Q: What does r2SCAN+rVV10 give for a surface O atom (bonded to 3 Hf, and to Hf of the adsorbate; 3.6 Å below the adsorbate-free surface's top heavy atom; one of 2 alike) beside intact adsorbed Hf(OMe)4 on am-HfO₂ with a surface OH concentration of 6.7 per nm² (surface coverage 0.84 nm⁻²) (remark: one small patch, and a learned potential made the glass)?
A: The smallest bond length d(O–Hf) is 2.07 Å, the maximum bond distance r_max(O–Hf) is 2.46 Å and the bond length between surface O and adsorbate Hf is 2.18 Å.